First-principles data

HSE06 on r2SCAN geometries predicts that a Ga atom (bonded to 4 O; 3.68 Å from the defect) at an O vacancy holding one H (charge +1; as H on metal; the missing O was bonded to 2 In and 1 Ga; nearest metals Ga at 1.5 Å, In at 2.2 Å, In at 2.7 Å, Ga at 3.5 Å and Ga at 3.6 Å) in amorphous InGaZnO4 (cooled at 270 K/ps) (remark: such values missed their lab check; a learned potential made the glass; the sign means little, as η is near 1) has a C_Q(⁷¹Ga) of -15.2 MHz.
B2GP-PLYP-D3(BJ)//ωB97X-D3(BJ) gives the gas-phase reaction e + GeClBr2 → GeClBr + Br⁺ + 2e (remark: not checked against measurements) a 0 K thermochemical threshold energy of 13.12 eV.
PBE0-D3(BJ)/SMD//B3LYP-D4 gives the aqueous Ge(OH)3-F + H2O reaction (Ge-F cleavage) (3 further explicit waters, in pure water, associative path) (remark: this method missed its lab check; in ωB97M-V/SMD it lies below a neighboring minimum, so is no barrier from that side) a G(TS2) − G(separated reactants) for H transfer at 25 °C of 6.8 kJ/mol.
HSE06+rVV10 on r2SCAN+rVV10 geometries predicts that one V atom on a free-standing octahedral (1T) HfS2 monolayer missing one S atom from the upper face and a nearest S atom from the lower face (remark: not checked against measurements) has an energy barrier for passing through the monolayer from the landing site of 1.86 eV.
ωB97M-V//PBE0-D3(BJ) predicts that gaseous Co(guan)2 (guan: N,N'-diisopropyl-2-dimethylamidoguanidinato) (remark: a ground state's spin is unsure) has an energy of the doublet relative to the quartet of 33.2 kJ/mol.
r2SCAN+rVV10 predicts that the polar Pca2₁ phase of ZrO2 with 6.25 cat.% Ti ((001) film at 0% biaxial strain, one quasi-random Zr30Ti2O64 cell, uniform polarization reversal with oxygen crossing the cation planes, through Pbcm) has a volume per cation site (TS) of 32.85 Å³ and a calculated band gap (at the transition state) of 3.55 eV.
HSE06 on r2SCAN+rVV10 geometries gives antipolar orthorhombic (Pbca) Hf0.5Zr0.5O2 with Ge on 3.12% of the cation sites and uncompensated vacancies on 3.12% of the O sites (stress-free, one quasi-random Zr16Hf15GeO62 cell) (remark: not checked against measurements) a calculated band gap (counting any defect levels) of 2.16 eV.
scalar-relativistic MP2 gives an isolated pair of neutral Na and Re atoms (lowest electronic state found, head-on collision, by centre-of-mass energy) (remark: not checked against measurements) an internuclear separation at closest approach for E = 300 eV of 0.744 Å, an internuclear separation at closest approach for E = 1000 eV of 0.529 Å and an internuclear separation at closest approach for E = 3000 eV of 0.3639 Å.
DFT (r2SCAN) predicts that substitutional S on the O site in monoclinic hafnia in P21/c (on the O site with 3 Hf neighbours at a mean 2.08 Å, net spin 0 μB at charge +6 and 1 μB at charge +5, in a metastable form at charge +5) (remark: it has rearranged away from the named sites; the same atoms are lower as another defect; one charge is never the lowest (negative U); an unsure charge correction; the carrier changes its orbital on the way; from an extrapolated curve; such barriers missed their lab check, and real ones can be far lower) has a classical barrier to electron trapping by the defect in charge state +6, from configuration-coordinate curves of 0.25 eV.
RPBE//rev-vdW-DF2 predicts that the reaction Ru(chd)(CO)3(g) + SiCl4(g) + H2(g) → RuSi(s) + C6H6(g) + 3 CO(g) + 4 HCl(g) (chd: 1,3-cyclohexadiene) (remark: this method missed its lab check, putting depositions too far uphill) has a reaction energy from total electronic energies of 3.70 eV, a ΔG at 200 °C with each gas at 1 bar of -0.14 eV, a ΔG at 300 °C with each gas at 1 bar of -0.85 eV and a ΔG at 400 °C with each gas at 1 bar of -1.57 eV.
RPBE predicts that a single Mo adatom on one pseudomorphic layer of Cu grown on Ir(111) (remark: the same calculation in r2SCAN+rVV10 missed its lab check on metal adatoms; the adatom is metastable, as it's lower once it enters or rearranges the surface; it's partly embedded in the top layer; the added element's arrangement is assumed) has an energy change on adsorbing an isolated atom on the surface (negative if bound) of -2.779 eV.
ωB97M-V/C-PCM//B3LYP-D4 predicts that the aqueous cleavage of the Zn-O bond of Zn(OH)(H2O)2-OZn(OH)(H2O)2 (a cluster model of an oxide of In, Ga, Zn or Sn, such as IGZO or ITO) by water (helped by NH3) (3 further explicit waters, etchant at 1 mol/L, hydrolysis) (remark: this method missed its lab check; the metal has fewer neighbors than in many solids, so may react far more easily than its film; the metal may hold too few waters; ωB97M-V's barriers on metals are below measured ones; forms with a further bridge, which can be much lower, were left out) has a Δ‡G at 25 °C (greatest increase from the reactants or any preceding local minimum, counting those off the path) of 68.6 kJ/mol and a lg(k/s⁻¹) per bond from Eyring theory at 25 °C and c(etchant) = 1 mol/L of 0.8.
r2SCAN + SOC predicts that Lu3BC3 in Cmcm (r2SCAN structure, axes a < b < c) has an average carrier speed at the Fermi level of 4.72 ×10⁵ m/s.
rev-vdW-DF2 predicts that dissociation of adsorbed MoOCl3 into MoOCl2* and Cl* on Si-terminated t-MoSi2(112) (tetragonal) (remark: this method missed its lab check; it probably has a faster way to split) has a forward barrier Ea,fwd, referenced to the adsorbed reactant of 0.04 eV and a transition-state energy referenced to the vapor-phase reactant of -3.10 eV.
r2SCAN+rVV10 predicts that one CO2 molecule in BPSG (Si28B6P4O75 model, Si:B:P = 14:3:2) (at one cell's bottleneck, in a ring of 4 Si, 1 B, 2 P and 7 O atoms, centred 1.7 Å from the nearest atom of the undisturbed glass, closest contact C to O 2.40 Å, at the transition state) (remark: the glass is a bond-switching model) has a highest harmonic eigenfrequency of the guest with the glass immobilised of 2410 cm-1, a 2nd highest harmonic normal-mode frequency of the gas species with the glass network fixed of 1350 cm-1, a rigid-host harmonic frequency ω of guest mode 3 (in descending order of frequency) of 630 cm-1, a 4th highest harmonic eigenfrequency of the guest with the glass immobilised of 620 cm-1, a 5th highest harmonic eigenfrequency of the guest with the glass immobilised of 290 cm-1 and a 6th highest harmonic eigenfrequency of the guest with the glass immobilised of 250 cm-1.
r2SCAN+rVV10//rev-vdW-DF2 gives the reaction AlI3* → AlI2* + I* on Al-terminated Al3Ta(110) (remark: the same calculation in rev-vdW-DF2 missed its lab check) a forward barrier Ea,fwd, referenced to the adsorbed reactant of 0.35 eV and a transition-state energy referenced to the vapor-phase reactant of -2.39 eV.
HSE06 on r2SCAN+rVV10 geometries gives a freestanding Hf0.5Zr0.5O2 membrane with (110) faces and 8 cation layers, derived from the polar oIII polymorph (Pca2_1) (polar axis c, Hf and Zr in alternate planes, bare) (remark: not checked against measurements; the k-mesh can miss a band edge) an average bulk-based EA of the two surfaces of 1.10 eV.
ωB97X-D3(BJ) predicts that the transition state of the gas-phase reaction Si(CH3)3(NHSi(CH3)3) + cyclo[NHSiH2NHSiH2] → Si(CH3)3(NHSiH2NHSiH2NHSi(CH3)3) (singlet path; second reactant: a molecular model of a silazane ring of two Si; surface modeled: silicon nitride) has a Si-N distance (shorter breaking bond) of 2.03 Å, a Si-N Mayer bond order (shorter breaking bond) of 0.59, a Si-N distance (longer breaking bond) of 2.33 Å, a Si-N Mayer bond order (longer breaking bond) of 0.32, a Si-N distance (shorter forming bond) of 1.81 Å and a Si-N Mayer bond order (shorter forming bond) of 0.81.
r2SCAN+rVV10 predicts that EtNH2 adsorbed on a free monolayer of MoS2 (coverage 0.72 per nm², intact) has a net Bader charge of the adsorbate of 0.04 e and a vacuum energy level shift on adsorption of -0.42 eV.
DD-PBE0 on r2SCAN geometries gives an extra Sn atom in amorphous SiOₓ with x = 1.5 (charge 0, mean over cells' lowest sites) (remark: not checked against measurements; the glass is a bond-switching model) an insertion energy relative to an isolated Sn atom of -0.38 eV.
transition-state theory on CCSD(T)//PBE0-D3(BJ) gives the gas-phase reaction Zn(NEtMe)2 → Zn(NHMe)(NEtMe) + C2H4 (remark: not checked against measurements) a log10[k∞(200 °C)/s⁻¹] of -16.0, a log10[k∞(300 °C)/s⁻¹] of -10.8 and a log10[k∞(400 °C)/s⁻¹] of -7.2.
HSE06+rVV10 on r2SCAN+rVV10 geometries gives single V atom on a freestanding hexagonal-phase SiO2 bilayer, pristine (remark: not checked against measurements) an energy barrier for passing through the monolayer from the landing site of 0.48 eV.
LAK + Boltzmann transport with a constant mean free path gives L10 PtZn (r2SCAN structure) (remark: the same calculation in r2SCAN missed its lab check) a nH(295 K) from the magnitude of the mean Hall coefficient of 5.48 ×10²² cm⁻³ and a Hall-effect mobility at 295 K per nm of carrier mean free path of 1.07 cm²/Vs.
optB88-vdW//r2SCAN+rVV10 predicts that the reaction O-H* + MoO2Cl2 → O-MoO2Cl* + HCl at a full inhibitor layer of bis(dimethylamino)dimethylsilane (bound by SiMe2(NMe2)2 + H* → SiC4H12N* + C2H7N; 3.1 per nm²) on non-crystalline Ta2O5 with 4.7 surface OH groups per square nanometer (1.27 nm² cell) (remark: not checked against measurements; one patch of a glass that a learned potential made; the slab has a lower form) has a reaction energy with the products still adsorbed, referenced to the separated reactants of 0.39 eV.